First-principles data

Crystal, Space group, System, Theory, E(ε) − E(0) [meV atom⁻¹], Mean in-plane stress (negative in compression) [GPa]
trigonal Pb₃Se₂Te, No. 164, +0.75% (0001) biaxial strain, MACE-MPA-0 (machine-learned potential), 0.646, 0.431
NaLiV2O6, C2/c, -1% biaxial strain in the (001) plane, PBEsol, 0.765, -0.607